| compound | space group | system | theory | γ_surf [J m-2] |
|---|---|---|---|---|
| SrO2 | Immm | (100) surface, 18.9 Å film | HSE | 0.81 |